| crystal | symmetry | functional | result |
|---|---|---|---|
| CaMg2ZnF8 | Cmmm | r2SCAN | elastic tensor component C11 198 GPa; elastic tensor component C12 20.8 GPa; elastic tensor component C13 86.6 GPa; elastic tensor component C22 191 GPa; elastic tensor component C23 49.0 GPa; elastic tensor component C33 178 GPa |
| NaAgCd2Cl6 | C2/c | r2SCAN+rVV10 | mean atomic volume 26 A^3/atom |
| Y6PtTe3S2 | C2/m | r2SCAN+rVV10 | plasma energy ħω_p 1.90 eV; root-mean-square Fermi velocity 3.31 ×10⁵ m/s; ρλ 47.2 ×10⁻¹⁶ Ω m²; lowest free-carrier plasma energy 1.76 eV; ω_p,max 2.13 eV; electrical resistivity times electron mean free path (ρ·λ) for transport along the best axis 37.5 ×10⁻¹⁶ Ω m² |
| Ti3Te2Se2 | C2/m | r2SCAN | closest Ti–Se contact distance 2.58 Å; closest Ti–Te contact distance 2.79 Å |
| Eu2BiFeO7 | Imma | r2SCAN+U | plasma energy ħω_p 0.86 eV; root-mean-square Fermi velocity 1.01 ×10⁵ m/s; ρλ 89.5 ×10⁻¹⁶ Ω m²; lowest free-carrier plasma energy 0.49 eV; ω_p,max 1.32 eV; electrical resistivity times electron mean free path (ρ·λ) for transport along the best axis 52.4 ×10⁻¹⁶ Ω m² |
| MoFe4Pt | F-43m | r2SCAN | mean atomic volume 13 A^3/atom |
| Pd2SnTe | P-6m2 | r2SCAN | (ρλ)_max (worst transport axis) 18.9 ×10⁻¹⁶ Ω m² |
| MoRh2Pd | Pmmn | r2SCAN | average volume of molybdenum atoms by Bader partitioning 12.9 Å3; average volume of rhodium atoms by Bader partitioning 14.8 Å3; average volume of palladium atoms by Bader partitioning 14.6 Å3 |
| C5H6Br2S5 | P-1 | r2SCAN+rVV10 | elastic tensor component C45 -1.0 GPa; elastic tensor component C46 -0.4 GPa; elastic tensor component C56 1.8 GPa |
| YScMn2Ge2C | Cm | r2SCAN | elastic tensor component C44 85.2 GPa; elastic tensor component C55 69.1 GPa; elastic tensor component C66 59.5 GPa; elastic tensor component C15 10.6 GPa; elastic tensor component C25 5.4 GPa; elastic tensor component C35 -6.4 GPa |
| YIr2Ga2 | I4/mmm | r2SCAN | Y 4d contribution to N(E_F) in states per eV per Y atom 0.53; Ir 5d contribution to N(E_F) in states per eV per Ir atom 0.32; Ga 4s contribution to N(E_F) in states per eV per Ga atom 0.038; Ga 4p contribution to N(E_F) in states per eV per Ga atom 0.26 |
| GdHoCu2O2Se2 | P4mm | r2SCAN | effective mass of electrons 0.29 m_0 |
| LiScPtIn | F-43m | r2SCAN | occupation n_5p per In atom 2.8; barycentre of the filled part of the In 5p band referenced to the Fermi energy -2.37 eV |
| Sr2HoNbO6 | P2_1/c | r2SCAN | m*_DOS (electrons) 1.0 m_0; N_C (300 K) 2.5e+19 per cm³; energy separation to the next conduction band 0.05 eV; hole eff. mass 6.0 m_0; hole density-of-states effective mass 14 m_0; effective density of states at the valence band edge at room temperature 1.3e+21 per cm³ |
| MoPt6Ga | P4/mmm | r2SCAN | N(E_F) including spin-orbit coupling 0.54 per eV per atom |
| La5Mg4In | P4/mmm | r2SCAN | calculated electronic band gap 0.0 eV |